DFT results

P3-type NaVS<sub>2</sub>
functional: r2SCAN
net magnetic moment μ: 0.00 Bohr magnetons per atom

K<sub>2</sub>SnSe<sub>2</sub> (space group Pnma)
functional: r2SCAN
net magnetic moment μ: 0.00 Bohr magnetons per atom

VCrB (space group Cmcm)
functional: PBE
net magnetic moment μ: 0.00 Bohr magnetons per atom

Hf2Ti3Ni2Os3 (space group Pmma)
functional: r2SCAN
net magnetic moment μ: 0.00 Bohr magnetons per atom

HfMn (space group Pm-3m)
functional: r2SCAN
net magnetic moment μ: 1.19 Bohr magnetons per atom

MnAlAs<sub>2</sub> (space group I-42d)
functional: r2SCAN
net magnetic moment μ: 1.00 Bohr magnetons per atom

Sr<sub>2</sub>LaAl<sub>2</sub>NbO<sub>9</sub> (space group P-3m1)
functional: r2SCAN
net magnetic moment μ: 0.00 Bohr magnetons per atom

BiB<sub>2</sub>AsO<sub>6</sub> (space group Pc)
functional: r2SCAN
net magnetic moment μ: 0.00 Bohr magnetons per atom

PClF<sub>2</sub> (space group P-1)
functional: r²SCAN+D4
net magnetic moment μ: 0.00 Bohr magnetons per atom

BaAlSiH (space group Pmn2<sub>1</sub>)
functional: r²SCANh
net magnetic moment μ: 0.00 Bohr magnetons per atom

MgSn<sub>2</sub>F<sub>6</sub> (space group Pmn2<sub>1</sub>)
functional: r2SCAN
net magnetic moment μ: 0.00 Bohr magnetons per atom

ZrGeF<sub>6</sub> (space group R3)
functional: HSE06
net magnetic moment μ: 0.00 Bohr magnetons per atom

Os<sub>3</sub>As<sub>2</sub>P<sub>4</sub> (space group Pmn2<sub>1</sub>)
functional: r2SCAN
net magnetic moment μ: 0.00 Bohr magnetons per atom

LaScTe<sub>3</sub> (space group Pnma)
functional: BEEF-vdW
net magnetic moment μ: 0.00 Bohr magnetons per atom

RbAgF<sub>3</sub> (space group Pm-3m)
functional: r2SCAN
net magnetic moment μ: 0.00 Bohr magnetons per atom

Sc<sub>2</sub>BPS<sub>6</sub> (space group P-3)
functional: r²SCAN+rVV10
net magnetic moment μ: 0.00 Bohr magnetons per atom

LiMnCrF<sub>6</sub> (space group P-31c)
functional: r²SCAN+U
net magnetic moment μ: 0.22 Bohr magnetons per atom
experiment: LiMnCrF6 (phase not stated): saturation moment per atom 0.456 μB (4.2 K)

Co3V3O8 (space group R-3m)
functional: r2SCAN
net magnetic moment μ: 0.14 Bohr magnetons per atom

CsHg<sub>2</sub>F<sub>6</sub> (space group P4/mmm)
functional: r2SCAN
net magnetic moment μ: 0.00 Bohr magnetons per atom

ScFe<sub>4</sub>Si<sub>8</sub> (space group I4/mmm)
functional: r2SCAN
remark: the magnetic order is undecided
net magnetic moment μ: 0.00 Bohr magnetons per atom

Pa3VSb5 (space group P63/mcm)
functional: r²SCAN+rVV10
net magnetic moment μ: 0.70 Bohr magnetons per atom

Tl2GeTe4 (space group I222)
functional: r²SCAN+rVV10
net magnetic moment μ: 0.00 Bohr magnetons per atom

LiAlV4O6 (space group C2/m)
functional: r²SCAN+U
net magnetic moment μ: 0.00 Bohr magnetons per atom

PdAu<sub>2</sub>Bi<sub>3</sub> (space group P6<sub>3</sub>/mcm)
functional: r2SCAN
net magnetic moment μ: 0.00 Bohr magnetons per atom

orthorhombic Mo<sub>2</sub>NiB<sub>2</sub>
functional: r2SCAN
net magnetic moment μ: 0.00 Bohr magnetons per atom

KYO<sub>2</sub> (space group R-3m)
functional: r²SCAN+rVV10
net magnetic moment μ: 0.00 Bohr magnetons per atom

ScFe<sub>4</sub>P<sub>12</sub> (space group Im-3)
functional: r2SCAN
net magnetic moment μ: 0.00 Bohr magnetons per atom

MnTe2 (space group Pa-3)
functional: PBE
net magnetic moment μ: 0.00 Bohr magnetons per atom

Hg<sub>2</sub>AuGaO<sub>4</sub> (space group P2/m)
functional: r2SCAN
net magnetic moment μ: 0.00 Bohr magnetons per atom

U<sub>3</sub>BN<sub>3</sub> (space group P2/m)
functional: r2SCAN
net magnetic moment μ: 0.00 Bohr magnetons per atom

H<sub>3</sub>PO<sub>2</sub>Cl (space group P1)
functional: r²SCAN+D4
net magnetic moment μ: 0.00 Bohr magnetons per atom

Cs<sub>2</sub>AgCeI<sub>6</sub> (space group Fm-3m)
functional: r²SCAN+U
remark: the magnetic order is undecided
net magnetic moment μ: 0.10 Bohr magnetons per atom